Computed values

## amorphous SiCN:H dielectric whose H atomic fraction is 21% (represented by Si$_{46}$N$_{32}$C$_{26}$H$_{28}$), reaction Si-H + H2 → Si-H + H2 of one molecule with one Si-H bond, at one 1.47 Å bond picked for a low transition state, with the attacked Si bonded to 1 H, 2 N and 1 C, and the leaving H to 1 Si
r2SCAN+rVV10 results
remark: this method missed its lab check on reaction energies; the glass is a bond-switching model; this glass's gap and easiest reactions may be those of defects; an exchange, so it measures only a rearrangement of the glass
reaction energy (relative to the gas-phase molecule and pristine glass, by-product in the gas phase, negative if exothermic): 0.00 eV